Computed values

MoGeSi in I4mm, neutral Mo antisite on the Ge site (Mo_Ge), 27-atom cell, from the pure elements; PET-OMAD-S (machine-learned potential); E_f: 2.02 eV
Ru2YSi2 in I4/mmm, neutral Y antisite on the Ru site (Y_Ru), 25-atom cell, from the pure elements; SCAN (remark: doubtful: it includes the strain energy of another functional's geometry); E_f: 3.30 eV